Computed values

cubic strontium sulfide (100)/cubic boron arsenide (100) stack by r²SCAN+rVV10 → interface separation energy 0.787 J/m2, d_min (film–substrate) 1.94 Å, interface dipole potential step ΔV -1.82 eV
orthorhombic zirconium monosilicide (010)/cubic titanium carbide (100) stack by r²SCAN+rVV10 → interface separation energy 2.27 J/m2, d_min (film–substrate) 1.90 Å, contact potential difference -0.0722 eV
cubic strontium oxide (100)/tetragonal copper indium diselenide (103) stack by r²SCAN+rVV10 → interface separation energy 0.520 J/m2, d_min (film–substrate) 1.86 Å, interface dipole potential step ΔV -1.78 eV
orthorhombic antimony selenide (100)/tetragonal bismuth oxychloride (001) stack by r²SCAN+rVV10 → interface separation energy 0.234 J/m2, d_min (film–substrate) 3.36 Å, interface dipole potential step ΔV -0.102 eV
fcc silver (111)/tetragonal Hf₅Te₄ (110) stack by r²SCAN+rVV10 → interface separation energy 1.30 J/m2, d_min (film–substrate) 2.89 Å, contact potential difference 1.04 eV
tetragonal CuBSe₂ (101)/enargite Cu₃AsS₄ (010) stack by r²SCAN+rVV10 → interface separation energy 0.628 J/m2, d_min (film–substrate) 2.15 Å, interface dipole potential step ΔV -0.251 eV
interface between platinum (001) and magnesium tungstate (010) by r²SCAN+rVV10 (remark: this method failed a lab check: a work of adhesion's change between two substrates) → work of interfacial separation per unit area 0.750 J/m2, work of adhesion (capped at twice the metal surface energy) 0.751 J/m2, contact angle (CA) 134 °
cubic gallium phosphide (110)/rhombohedral aluminum fluoride (101̄4) stack by r²SCAN+rVV10 → interface separation energy 0.676 J/m2, d_min (film–substrate) 2.03 Å, interface dipole potential step ΔV -1.49 eV
rhombohedral strontium cyanamide (011̄2)/monoclinic ScAl₃N₄ (010) [wurtzite (11-20)] stack by r²SCAN+rVV10 → interface separation energy 0.952 J/m2, d_min (film–substrate) 1.91 Å, interface dipole potential step ΔV -1.05 eV
P21/c LaTaO4(001) on P-4m2 Si3Ge(112) [diamond structure (110)], fit 2 by r²SCAN+rVV10 → interface separation energy 1.39 J/m2, d_min (film–substrate) 1.67 Å, interface dipole potential step ΔV -1.47 eV
P-3m1 Ho2O2Se(0001) on Cmcm Ta3N5(001) by r²SCAN+rVV10 → interface separation energy 1.99 J/m2, d_min (film–substrate) 1.94 Å, interface dipole potential step ΔV 0.164 eV
rutile cobalt(II) fluoride (100)/cubic germanium (110) stack by r²SCAN+rVV10 → interface separation energy 1.03 J/m2, d_min (film–substrate) 1.87 Å, interface dipole potential step ΔV 0.185 eV